First-principles data

## monoclinic HfO2 [P21/c], Al on Hf's site next to interstitial F, charge -1, spin 1/2, about C1 symmetry, nucleus: O with 1 O at 2.07 Å, 3 Hf at 2.19 to 2.24 Å and 1 F at 2.36 Å, part of the defect and with the most spin
DFT-HSE06 results
remark: this charge is never the stable one
isotropic ¹⁷O hyperfine coupling a: -56.2 MHz
axial ¹⁷O hyperfine coupling b (A∥ = a + 2b): -99.0 MHz
quadrupole coupling eQVzz/h of ¹⁷O: -9.32 MHz
field-gradient asymmetry η: 0.16
net spin on the atom (in its Voronoi cell): 0.618 electrons
net s spin on the atom (in its PAW sphere): 0.011 electrons

## free pair of neutral helium and iodine atoms, lowest potential curve found, separated-atom asymptote set to zero
scalar-relativistic Hartree-Fock results
remark: not checked against measurements
interaction energy (0.1 Å apart): 7091.3 eV
interaction energy (0.125 Å apart): 4906.7 eV
interaction energy (0.15 Å apart): 3591.1 eV
interaction energy (0.2 Å apart): 2151.1 eV
interaction energy (0.25 Å apart): 1387.3 eV
interaction energy (0.3 Å apart): 928.4 eV

## methylated amorphous SiO2 (a model of SiOCH), with 2.8 Si-CH3 and 1.4 OH per nm², bis(ethylcyclopentadienyl)ruthenium adsorbed on a full inhibitor layer of hexamethyldisilazane (bound by SiMe3(NHSiMe3) + H* → SiC3H9* + SiC3H11N; 0.7 per nm²), 1.45 nm² cell
rev-vdW-DF2//r²SCAN+rVV10 results
remark: not checked against measurements; one patch of a glass that a learned potential made; the slab may have a lower form
molecular adsorption energy (negative if bound): -0.65 eV

## 3C-SiC [F-43m], Cl migration by the interstitial mechanism, path: the lowest for long-range travel, charge +1
DFT-r2SCAN results
remark: a rival form or path lies close; not checked against measurements
migration barrier at a hydrostatic volume change of -1.5%: 1.646 eV
migration barrier at a hydrostatic volume change of +1.5%: 1.599 eV
migration barrier at -2% biaxial strain in the (001) plane in the most favourable orientation: 1.609 eV
migration barrier at +2% biaxial strain in the (001) plane in the most favourable orientation: 1.545 eV
migration barrier at -1% strain under uniaxial stress along [110] in the most favourable orientation: 1.642 eV
migration barrier at +1% strain under uniaxial stress along [110] in the most favourable orientation: 1.680 eV

## Ti(NH)F<sub>2</sub>/TiN(100) with mixed N/Ti termination
rev-vdW-DF2 results
remark: this method missed its lab check
formation energy (against Ti(s), HF(g), NH3(g) and H2(g)): -4.87 eV

## a-SiO<sub>2</sub>/a-InGaZnO<sub>4</sub> interface with a nearby oxygen vacancy, layer: amorphous InGaZnO<sub>4</sub>, distance from interface 1: 3.3 Å, bonded atoms: 1 Ga + 1 In + 2 Zn
TASK results
remark: one site in one model; the glass itself may hold the carrier; includes a wider rearrangement of the stack; not converged with the cell's size; a lower structure may be missing; the same calculation in HSE06 missed its lab check
transition level above valence band of amorphous InGaZnO4 (+2/0): 2.14 eV

## NH<sub>2</sub>- and NH-covered beta-phase Si<sub>3</sub>N<sub>4</sub>(0001) (6.0 and 6.0 per nm², respectively), Cl atom (in Cl2Si; bonded to Si; one of 2 alike) of reacted SiCl2 (turned into Cl2H2NSi (with NH2 from the slab, on Si)), areal coverage of 0.67 per square nanometer
HSE06 ΔSCF on r²SCAN+rVV10 geometries results
remark: not checked against measurements; other products may be lower
core-level Cl 2p3/2 binding-energy shift (relative to Cl bonded to Si in gaseous SiCl2): -2.63 eV

## gaseous B(OMe), name: methoxoboron
ωB97M-V//ωB97X-D3(BJ) results
change in the cation's energy on relaxing from the neutral's geometry: -0.35 eV

## bare Cu(111), reaction [C2F3O2]* + HfCl4 → Cl* + [C2F3O2]HfCl3* at a full inhibitor layer of CF3COOH (bound by CF3COOH → C2O2F3* + ½ H2; 6.1 per nm²), less one molecule per cell,, 1.48 nm² cell, gas at 10 Pa
transition-state theory on optB88-vdW//r²SCAN+rVV10 results
remark: not checked against measurements; from a constrained structure, not a true saddle; the product can fall back, so it assumes a further step that takes 1 s; the top may be a constrained point on the way into the layer; with estimated vibrations
log10 of the net rate per site in s⁻¹, ignoring competing reactions (150 °C): 0.9
log10 of the net rate per site in s⁻¹, ignoring competing reactions (250 °C): -1.6
log10 of the net rate per site in s⁻¹, ignoring competing reactions (350 °C): -3.3

## Ag_3/ML-WS<sub>2</sub> (ML = monolayer), most stable cluster geometry obtained, surface reaction not included
r²SCAN+rVV10 results
remark: this method missed its lab check
binding energy per atom against isolated adatoms (positive if bound): 0.78 eV
energy to detach one atom as an isolated adatom: 1.16 eV
energy per atom relative to the bulk metal: 1.69 eV
binding energy per atom against free atoms (positive if bound): 1.48 eV

## gallium phosphide, point defect As<sub>P</sub>, defect conc. 1E20/cm³, charge 0
HSE06 (partly with r²SCAN force constants) + T-matrix and Boltzmann transport results
remark: the same calculation in r2SCAN missed its lab check
mean phonon-defect scattering rate from the mass change alone (0.5 THz): 0.0036 ns⁻¹
mean phonon-defect scattering rate from the mass change alone (1 THz): 0.065 ns⁻¹
mean phonon-defect scattering rate from the mass change alone (1.5 THz): 0.43 ns⁻¹
mean phonon-defect scattering rate from the mass change alone (2 THz): 2.2 ns⁻¹
mean phonon-defect scattering rate from the mass change alone (3 THz): 15 ns⁻¹

## CH<sub>2</sub>CH(ads) → CH<sub>2</sub>(ads) + CH(ads) on PtSi(011) with Si termination, axes b < a < c
rev-vdW-DF2 results
remark: not checked against measurements; the surface itself rearranges
reaction energy (each species adsorbed separately): 1.36 eV

## O<sub>6</sub>Re<sub>2</sub>Sc [#14], relaxed using the r2SCAN functional, b the shortest axis and a the longest
r²SCAN + SOC + Boltzmann transport with a constant mean free path results
remark: not checked against measurements
transverse orbital magnetoresistance Δρ/ρ (averaged over three axes, with field times mean free path at 100 T nm): 1.2 %
transverse orbital magnetoresistance Δρ/ρ (averaged over three axes, with field times mean free path at 1000 T nm): 50 %
longitudinal orbital magnetoresistance Δρ/ρ (averaged over three axes, with field times mean free path at 100 T nm): 0.57 %
longitudinal orbital magnetoresistance Δρ/ρ (averaged over three axes, with field times mean free path at 1000 T nm): 17 %

## pristine tungsten (110) substrate, C atom (in CO; bonded to O, and to 3 W of the surface) of the adsorbed product of the step Mo(CO)6 → Mo(CO)5* + CO*, areal coverage of 0.88 per square nanometer
r²SCAN+rVV10 results
remark: the product may have lower forms
bond length C-O: 1.27 Å
shortest bond length C-W (to the surface): 1.95 Å
longest bond length C-W (to the surface): 2.37 Å
height above the adsorbate-free surface's top heavy atom: 1.4 Å

## diamond cubic Si [Fd-3m], Sb on Si's site next to a vacancy of Si, charge -1, atom: Sb with 6 Si at 2.82 to 2.83 Å, part of the defect
r²SCAN ΔSCF results
remark: such values missed their lab check, which had only other elements; the ground state's spin is unsure; one k-point can split like atoms by about 0.3 eV; less sure, as charge may have moved towards the hole
core-level Sb 3d binding-energy shift (relative to Sb on Si's site at charge +1): -0.89 eV
final-state (screening) part of the Sb 3d shift (relative to Sb on Si's site at charge +1): -0.17 eV

## boundary self-diffusion in fcc Ir along the Σ5 (310)[001] STGB
RPBE results
remark: the same calculation in r2SCAN missed its lab check
formation energy of the Ir vacancy: 1.27 eV
formation energy of the Ir self-interstitial: 1.54 eV

## niobium arsenide [#109], unsupported (001) film with a thickness of 0.59 nm, made, asymmetric slab of 4 atomic layers, ordered F adlayer (8.3 atoms/nm²) on the Nb-terminated top surface
PBEsol on rescaled r²SCAN geometries results
remark: this method missed its lab check on elements' work functions
work function (mean of the top and bottom faces): 5.30 eV

## IGZO [#10], (F<sub>i</sub> + Al<sub>Ga</sub>) complex, Ga and Zn ordered in rows, charge +2, spin 3/2, about C1 symmetry, nucleus: In with 6 O at 2.13 to 2.27 Å, 3.31 Å from the atom with the most spin
r²SCAN on HSE06 geometries results
net spin on the atom (in its Voronoi cell): -0.001 electrons

## HZO [#4], point defect Mg<sub>i</sub>, alloy with ordered site occupancies
r²SCAN with HSE06 band edges results
remark: a further charge may be stable; a lower state may be missing
highest stable charge: 2 e
lowest stable charge: 0.00 e

## excess Ti atom in non-crystalline Cu<sub>50</sub>Ta<sub>50</sub>, largest-void insertion with ionic relaxation, mean of the per-site values
DFT-r2SCAN results
remark: this method missed its lab check; a learned potential made the glass; some hops end in hardly any well; single hops understate the barrier to diffusion
barrier of the easiest single hop: 1.37 eV

## the gas-phase dissociative electron attachment e⁻ + TaCl2(NH2) → TaCl(NH2) + Cl⁻
CCSD(T)//ωB97X-D3(BJ) results
remark: not checked against measurements; a ground state's spin is unsure
thermochemical threshold energy at 0 K: 1.31 eV

## NH<sub>2</sub>O⁻-induced rupture of the Si–O linkage of Si(OH)<sub>3</sub>-OH in aqueous medium, 3 additional explicit H₂O, etchant at 1 mol L⁻¹, associative reaction path
DLPNO-CCSD(T)/CBS//B3LYP-D4 plus ωB97M-V/SMD solvation results
remark: this method missed its lab check; the change with temperature is unreliable
log10 of the Eyring rate per bond in s⁻¹ (80 °C, 1 mol/L of etchant): 1.6

## gas-phase dissociation InMe2(SH) → InMe(SH) + CH3
B2GP-PLYP-D3(BJ)//ωB97X-D3(BJ) results
remark: not checked against measurements
bond dissociation energy at 0 K: 2.60 eV

## D0a MoNi<sub>3</sub>, cell chosen so that a < b
DFT-PBEsol results
remark: not checked against measurements
electron-phonon coupling constant λ: 0.298
transport electron-phonon coupling constant λ_tr (along a): 0.322
transport electron-phonon coupling constant λ_tr (along b): 0.290
transport electron-phonon coupling constant λ_tr (along c): 0.317
logarithmic average phonon energy ω_log: 22.1 meV